With HSE06, we obtain for Ba$_3$SSe$_2$ in P$\bar{3}$m1, no. 164 ((11$\bar{2}$0) in-plane biaxial strain of +2%) an average volume per atom of 36.1 Å^3/atom. Calculations on PbPtSr in P$\bar{6}$m2, no. 187 with r²SCAN yield a ρ$_{calc}$ of 9.943 g cm⁻³, a mean nearest-neighbor separation of 2.982 Å, a cell parameter a of 4.761 Å, a length of lattice vector c of 4.168 Å and a shortest interatomic distance involving Pb of 2.749 Å. With PBEsol+DMFT, we obtain for Ni9ZnSb2 in P4/mmm a largest persistent d-electron local moment in the paramagnet of 0.277 μ_B, a largest equal-time local magnetic moment of any d shell of 1.007 μ_B and a m*/m$_{band}$ of 1.759. With GGA-PBEsol, we obtain for Fe2PtAl3 in P4/mmm a net spin moment of 0.08 μ_B/atom. With r²SCAN, we obtain for CsIF$_6$ (cesium hexafluoroiodate(V)) in R$\bar{3}$, no. 148 an effective mass of electrons of 2.36 m₀. Calculations on LaSbS in P4/nmm with PET-MAD-S 1.6 (machine-learned potential) yield an isotropic shear modulus μ (Hill approximation) of 38.65 GPa, an aggregate Young's modulus Y (VRH) of 98.14 GPa, a maximum zone-centre phonon frequency ω$_{max}$ of the modelled cell of 219.6 cm⁻¹, a VRH Poisson's ratio of 0.270, a longitudinal sound speed in the polycrystalline material of 4.491 km/s and a speed of sound (shear waves, polycrystal) of 2.522 km/s. Calculations on CoMnGe in I4mm, no. 107 with LDA yield an orbital magnetic moment of the most magnetic element of 0.029 μ_B. Calculations on V7Cu in I4/mmm with r²SCAN yield an electronic DOS in a window of about ±0.2 eV centered on the Fermi energy of 1.141 states/eV per atom, an isotropic shear modulus μ (Hill approximation) of 46.34 GPa, an aggregate Young's modulus Y (VRH) of 128.6 GPa, a c$_{11}$ of 259.3 GPa, a c$_{12}$ of 158.4 GPa and a c$_{13}$ of 155.9 GPa. Calculations on ZrSeTe in P2$_1$/m, no. 11 with r2SCAN+rVV10 yield an electronic DOS in a window of about ±0.2 eV centered on the Fermi energy of 0.089 states/eV per atom. With LDA, we obtain for SnPdPtMn in F$\bar{4}$3m, no. 216 (4 GPa) a net spin moment of 0.99 μ_B/atom. With SG4, we obtain for GaCu$_2$CoSc$_4$ in R$\bar{3}$m, no. 166 ((10$\bar{1}$0) in-plane biaxial strain of -2.4%) an electronic DOS in a window of about ±0.2 eV centered on the Fermi energy of 0.634 states/eV per atom. With r²SCAN, we obtain for Ni$_2$Ru$_4$Lu$_5$Y in I4/mmm, no. 139 (3 GPa) an average volume per atom of 17.8 Å^3/atom.